We ran r2SCAN + SOC on LiCo$_{6}$Ge$_{6}$ (lithium cobalt germanide) (space group P6/mmm) (r2SCAN-relaxed structure) and found that its v$_{F}$ (Fermi-surface average) is 4.40 ×10⁵ m/s.

When LaRe$_{2}$Si$_{2}$ (lanthanum rhenium silicide) (space group Imma) (r2SCAN-relaxed structure, a < b < c) is calculated with r2SCAN + SOC, the v$_{F}$ (Fermi-surface average) is 3.93 ×10⁵ m/s.

We ran HSE06 on transjordanite (Ni$_{2}$P) (r2SCAN-relaxed structure) and found that its v$_{F}$ (Fermi-surface average) is 5.11 ×10⁵ m/s.

We ran LAK on ScPtP (scandium platinum phosphide) (space group Pnma) (after r2SCAN structural relaxation, unit cell with b < a < c) (remark: its Fermi surface is small, so slight doping could change this greatly) and found that its v$_{F}$ (Fermi-surface average) is 4.00 ×10⁵ m/s.

When Nb5Te4 (space group I4/m) (r2SCAN structure) is calculated with PBEsol, the v$_{F}$ (Fermi-surface average) is 3.45 ×10⁵ m/s.

We ran LAK on YRh$_{2}$Si (yttrium rhodium silicide) (space group P6$_{3}$/mmc) (r2SCAN-relaxed structure) and found that its v$_{F}$ (Fermi-surface average) is 5.18 ×10⁵ m/s.

We ran r2SCAN + SOC on TiSnSb (space group Fddd) (r2SCAN structure, axes a < b < c) and found that its v$_{F}$ (Fermi-surface average) is 4.58 ×10⁵ m/s.

When Hf3Au2Al (space group Fd-3m) (r2SCAN structure) is calculated with LAK, the v$_{F}$ (Fermi-surface average) is 2.48 ×10⁵ m/s.

When Nb7P4 (space group C2/m) (r2SCAN structure, axes b < c < a) is calculated with HSE06, the v$_{F}$ (Fermi-surface average) is 3.59 ×10⁵ m/s.

We ran PBEsol on BaPtP (barium platinum phosphide) (space group P2$_{1}$3) (r2SCAN-relaxed structure) and found that its v$_{F}$ (Fermi-surface average) is 3.00 ×10⁵ m/s.

We ran r2SCAN + SOC on LaIrGe$_{3}$ (lanthanum iridium germanide) (space group I4mm) (r2SCAN-relaxed structure) and found that its v$_{F}$ (Fermi-surface average) is 6.26 ×10⁵ m/s.

We ran r2SCAN + SOC on cubic O$_{3}$Re (r2SCAN-relaxed structure) and found that its v$_{F}$ (Fermi-surface average) is 8.82 ×10⁵ m/s.

We ran LAK on half-Heusler MgNiBi (space group F-43m) (r2SCAN structure) and found that its v$_{F}$ (Fermi-surface average) is 7.32 ×10⁵ m/s.

We ran r2SCAN + SOC on ReGe$_{2}$ (rhenium germanide) (space group C2/m) (structure optimized with r2SCAN, axes chosen so that a > c > b) and found that its v$_{F}$ (Fermi-surface average) is 2.43 ×10⁵ m/s.

We ran r2SCAN on intermetallic MgCuSn (space group F$\bar{4}$3m) (r2SCAN-relaxed structure) and found that its v$_{F}$ (Fermi-surface average) is 11.1 ×10⁵ m/s.

When intermetallic Zr$_{5}$Sn$_{3}$ (space group P6$_{3}$/mcm) (r2SCAN-relaxed structure) is calculated with LAK, the v$_{F}$ (Fermi-surface average) is 3.66 ×10⁵ m/s.